According to TM, a Fe substitutional on Ir (site 2 of 2) in Ir₃Ru [I4/mmm] (1 in 24) (remark: doubtful) has a net spin moment of the cell of 2.498 μB.
At the GGA-PBEsol level, a La substitutional on Sr in ordered Ba₀.₅Sr₀.₅SO₄ [P-3m1] (25% La) (remark: doubtful: the moment doesn't fit the electron count, so bands are partly filled on this k-mesh) shows a net spin moment of the cell of 0.750 μB and a largest spin moment on one atom of 0.173 μB.
According to GGA-PBEsol, a F substitutional on O (4-fold site) in Ba₂O₅Sc₂ [Cm] (1 in 20) has a net spin moment of the cell of 1 μB and a largest spin moment on one atom of 0.069 μB.
According to GGA-PBEsol, a Cd substitutional on Pt in L10 iron platinum (1 in 16) (remark: doubtful) has a net spin moment of the cell of 51.25 μB.
According to mBJ, a Ga substitutional on Ta in B-tantalum pentoxide (25% Ga) has a net spin moment of the cell of 2 μB and a largest spin moment on one atom of 0.792 μB.
At the GGA-PBEsol level, neutral U on the Ba site in Ba₂O₆UZn [Fm-3m] (40-atom cell) shows a net spin moment of the cell of 4 μB.
At the GGA-PBEsol level, a S substitutional on As in AsKLi₂ [R-3m] (1 in 16) (remark: doubtful) shows a net spin moment of the cell of 0.001 μB and a largest spin moment on one atom of 0.000 μB.
According to optB86b-vdW, a Zr substitutional on Ta in 6H-Ba₄O₉Ta₂ [P6₃/m] (1 in 4) has a net spin moment of the cell of 1 μB and a largest spin moment on one atom of 0.383 μB.
At the HISS level, the neutral O vacancy in CaCoO₆Te [P312] (27-atom cell) shows a net spin moment of the cell of 3 μB and a largest spin moment on one atom of 1.709 μB.
At the PBEsol+SOC level, the neutral Al vacancy (site 1 of 3) in Al₃InN₃P [Pm] (32-atom cell) shows a net spin moment of the cell of 1 μB, a largest spin moment on one atom of 0.402 μB and a largest orbital moment on one atom, in size of 0.000 μB.
At the MGGAC level, a Fe substitutional on Nb in layered lithium niobite (1 in 8) shows a net spin moment of the cell of 3.003 μB and a largest spin moment on one atom of 3.379 μB.
At the HSE level, a S substitutional on P (next to 1 Al and 3 In) in ordered In₀.₂₅Al₀.₇₅P₀.₅As₀.₅ [P3m1] (1 in 18) (remark: doubtful) shows a net spin moment of the cell of 1 μB.
At the r²SCAN level, B₂ClF₉Ni₂ [P1] (middle pair) (remark: not the ground state) shows a net spin moment of the cell of 8 μB, a largest spin moment on one atom of 1.776 μB and an interaction energy of the pair (negative for attraction) of -0.216 eV.
According to r2SCAN+rVV10, a Cd substitutional on Ga in a sheet of GaHgITe (1 in 9) has a net spin moment of the cell of 1 μB and a largest spin moment on one atom of 0.151 μB.
According to N12, the neutral H vacancy in BaHLiO [P4/nmm] (32-atom cell) has a net spin moment of the cell of 1 μB and a largest spin moment on one atom of 0.016 μB.
According to GGA-PBEsol, neutral In on the P site (site 4 of 4) in As₂In₇P₄Sb [Cm] (42-atom cell) (remark: doubtful: the moment doesn't fit the electron count, so bands are partly filled on this k-mesh) has a net spin moment of the cell of 1.096 μB and a largest spin moment on one atom of 0.119 μB.
According to GGA-PBEsol, an O substitutional on F (site 1 of 2) in trirutile-type lithium hexafluorotitanate (4.17% O) has a net spin moment of the cell of 1 μB and a largest spin moment on one atom of 0.707 μB.
According to GGA-PBEsol, As substituting for Si in Sr3VSi2O8 [P-3m1] (1 in 6) has a net spin moment of the cell of 8 μB and a largest spin moment on one atom of 1.972 μB.
According to HSE, a Cr substitutional on Mn in MnO₄V₂ [I4₁/amd] (1 in 4) (remark: not the ground state) has a net spin moment of the cell of 35 μB and a largest spin moment on one atom of 4.538 μB.
According to r2SCAN+rVV10, Y substituting for W in 2H-WTe2 [P63/mmc] (1 in 8) (remark: doubtful) has a net spin moment of the cell of 0.338 μB and a largest spin moment on one atom of 0.085 μB.
According to GGA-PBEsol, neutral He in an interstitial position in manganese hexafluorotitanate [Fm-3m] (32-atom cell) has a net spin moment of the cell of 20 μB and a largest spin moment on one atom of 4.303 μB.
According to GGA-PBEsol, an Ir substitutional on Hg in β-mercury sulfide (1 in 16) (remark: doubtful: the moment doesn't fit the electron count, so bands are partly filled on this k-mesh) has a net spin moment of the cell of 1.593 μB and a largest spin moment on one atom of 0.584 μB.
According to SCAN+rVV10, a neutral Mo vacancy in W2MoS5Te [P3m1] (36-atom cell) (remark: doubtful: the moment doesn't fit the electron count, so bands are partly filled on this k-mesh) has a net spin moment of the cell of 2.75 μB and a largest spin moment on one atom of 0.236 μB.
At the HISS level, a Hg substitutional on Al (site 2 of 3) in Al₃As₄In₄P₃ [Cm] (1 in 9) (remark: doubtful) shows a net spin moment of the cell of 0.000 μB and a largest spin moment on one atom of 0.050 μB.
At the GGA-PBEsol level, As substituting for Se (site 1 of 4) in PbCd3Se4 [Pm] (6.25% As) (remark: doubtful: the moment doesn't fit the electron count, so bands are partly filled on this k-mesh) shows a net spin moment of the cell of 0.763 μB and a largest spin moment on one atom of 0.095 μB.
At the r²SCAN level, a Cd substitutional on W in 2H-tungsten disulfide (1 in 8) (remark: doubtful: the moment doesn't fit the electron count, so bands are partly filled on this k-mesh) shows a net spin moment of the cell of 0.837 μB and a largest spin moment on one atom of 0.095 μB.
According to GGA-PBEsol, a Mn substitutional on Si in tribarium silicate [I4/mcm] (1 in 4) has a net spin moment of the cell of 3 μB and a largest spin moment on one atom of 2.164 μB.
At the BEEF-vdW level, neutral In on the Hf site (site 1 of 2) in CuHf₂InO₆ [R3] (40-atom cell) (remark: doubtful) shows a net spin moment of the cell of 0.999 μB.
According to GGA-PBEsol, Cu substituting for Zn (site 3 of 5) in MgZn5O6 [Pm] (1 in 10) has a net spin moment of the cell of 1 μB and a largest spin moment on one atom of 0.554 μB.
At the r²SCAN level, a P substitutional on S (site 2 of 2) in ordered CuBS₁.₅Se₀.₅ [C2] (1 in 12) shows a net spin moment of the cell of 0.961 μB and a largest spin moment on one atom of 0.155 μB.
At the r²SCAN level, the neutral O vacancy (3-fold site) in O₈SiSrV₂ [P-3] (36-atom cell) shows a net spin moment of the cell of 2 μB.
According to GGA-PBEsol, a Sb substitutional on Se in ordered MgSe₀.₅Te₀.₅ [P4/mmm] (6.25% Sb) has a net spin moment of the cell of 1 μB and a largest spin moment on one atom of 0.203 μB.